Simulation summary

Formula & Space group & Theory & Density-of-states mass of the electrons [mₑ] & Electron mass in the lightest direction [mₑ] & Electron mass in the heaviest direction [mₑ] & Electrons' distance to the next band at their edge [eV] & Density-of-states mass of the holes [mₑ] & Hole mass in the lightest direction [mₑ] \\
\hline
BaInSbO & Pmn21 & r2SCAN & 0.48 & 0.13 & 1.60 & 0.19 & 1.44 & 0.13 \\
lutetium chromium selenide LuCrSe3 & R3c & r2SCAN+rVV10 & 2.13 & 0.82 & 0.95 & 0.64 & 0.30 & 0.37 \\